First-principles data

| Compound | Space group | Functional | Formation energy from the elements [eV/atom] |
|---|---|---|---|
| LaW2N3 | I4/mmm | r2SCAN | -0.81 |
| NaLaCr2O4 | P4/mmm | r2SCAN+U | -2.44 |
| Cs2RhO3 | Immm | r2SCAN | -1.17 |
| VMnRu2 | Fm-3m | r2SCAN | -0.29 |